Calculated properties

freestanding rutile-type SnO2 (P42/mnm) nanosheet with (110) faces and a thickness of 6 cation layers, 2×1 supercell, non-passivated, 2 N_O and 1 V_O in each 43 Å² cell, dopants placed in the second cation layer by r2SCAN on r2SCAN+rVV10 geometries (remark: not checked against measurements) → nitrogen doping energy ΔE for film + NH3 → doped film + H2O 2.872 eV per N, change in vacuum-level discontinuity on dopant incorporation (surface near the dopants minus remote surface) 0.19 eV